Simulation summary

Task: estimate the vdW-DF2 result for W(NtBu)2(NMe2)2 adsorbed on bare cubic TaN(100), distorted (intact molecule, surface coverage 0.65 nm^-2) (remark: the thin slab distorts; the surface is metastable, as it has a lower form; at best metastable, as a reacted form is lower in r2SCAN+rVV10; a bond of the surface opens).
Answer: shortest bond from adsorbate W to surface N 1.98 Å

Task: estimate the r2SCAN+rVV10 result for WF6 adsorbed on amorphous Si3N4 with 4.3 NH2 and 4.3 NH per nm² (coverage 0.86 per nm², intact) (remark: partly dissociated, with a bond stretched by over 18%; one small patch, and a learned potential made the glass; the surface is metastable, as it has a lower form).
Answer: shortest bond from adsorbate W to surface N 2.18 Å, shortest bond from adsorbate F to surface Si 1.81 Å, closest H···F hydrogen-bonding contact, surface N-H as donor 2.13 Å and largest change in W-F bond length on adsorption 0.427 Å